ordered Cs2AgP0.5As0.5 [Amm2] by DFT (r2SCAN) -> ΔEf -0.45 eV per atom
Hf3Rh6Zn2Ga [Immm] by r2SCAN+rVV10 -> density of states N(E) averaged over approximately EF ± 0.4 eV 0.430 states/eV per atom
Ru3Zn [P-6m2], +2% biaxial strain in the (10-10) plane by hybrid DFT (HSE06) -> V/N 13.8 Å^3/atom
Al2CuNi2 [P3m1] by EAM (force field) -> lowest zone-center optical phonon frequency (negative if imaginary) 113.4 1/cm
CsSiH3 [P21/m] by SCAN+rVV10 -> ΔEf -0.23 eV per atom
AlNi2Zr [P6_3/mmc] by MACE-MPA-0 (machine-learned potential) -> incompressibility 151 GPa
ordered Cd0.5Hg0.5S [P3m1] by HISS -> calculated minimum direct band gap 1.546 eV
AuCs5Br4 [I4/mmm] by PET-OMat-S (machine-learned potential) -> Hill shear modulus 4.98 GPa, Hill-averaged Young's modulus 12.90 GPa, stiffness matrix element C11 16.75 GPa, stiffness matrix element C12 10.21 GPa, stiffness matrix element C13 4.30 GPa, stiffness matrix element C33 22.81 GPa
Hf3SSe3Te2 [P3m1] by r2SCAN+rVV10 (remark: without LO-TO splitting) -> highest-frequency Γ mode without LO–TO splitting 291 1/cm
Pb5C2Ge3 [R3m], at 4 GPa by MACE-MPA-0 (machine-learned potential) -> lowest zone-center optical phonon frequency (negative if imaginary) 17.28 1/cm
Ta2O5 [Cmmm], +2.4% biaxial strain in the (100) plane by hybrid DFT (HSE06) -> calculated VBM–CBM gap 3.63 eV; vs experimental value: unstrained Ta2O5 (phase not stated): band gap 3.9 eV
Sc2S3 [R-3] by DFT (r2SCAN) (remark: without LO-TO splitting) -> highest-frequency Γ mode without LO–TO splitting 353 1/cm